* CrW(001) surface (P4/nmm), 12.0 Å film: DFT-r2SCAN work function φ 4.3 eV
* Ir5Rh4(100) surface (I4/mmm), 4.0 Å film: HLE17 work function φ 4.8 eV
* Al2NiTb(001) surface (Cmcm), 3.4 Å film: DFT-HSE06 work function φ 3.8 eV
* Zr3Co2PdAl3 (P-62m), (10-10) surface, 6.0 Å film: r2SCAN+rVV10 work function φ 3.7 eV